| compound | space group | system | method | remark | ¹⁹F principal hyperfine coupling constant (smallest in magnitude) [MHz] | middle-magnitude ¹⁹F HFC tensor principal component [MHz] | ¹⁹F principal hyperfine coupling constant (largest in magnitude) [MHz] | core spin-polarization component of the ¹⁹F isotropic HFCC [MHz] |
|---|---|---|---|---|---|---|---|---|
| monoclinic hafnium oxide | P2$_1$/c | Y-F pair ($\mathrm{Y_{Hf}}$–$\mathrm{F_{O}}$), charge -1, spin 1/2, on the O site with 3 Hf at a mean 2.08 Å, about C1 symmetry, nucleus: F with 2 Hf at 2.16 to 2.22 Å, 1 Y at 2.24 Å and 1 O at 2.47 Å, part of the defect, 2.16 Å from the atom with the most spin | HSE06 hybrid DFT | in a test radical the isotropic part was over 25% off the all-electron value | 5.87 | 7.00 | 24.6 | -2.23 |
| hafnon (hafnium silicate) | - | N-F pair ($\mathrm{N_{O}}$–$\mathrm{F_{O}}$), charge +1, spin 1/2, about Cs symmetry, nucleus: F with 1 Si at 1.66 Å and 2 Hf at 2.31 to 2.61 Å, part of the defect, 2.58 Å from the atom with the most spin | HSE06 hybrid DFT | in a test radical the isotropic part was over 25% off the all-electron value | -10.4 | -15.1 | -18.5 | -0.02 |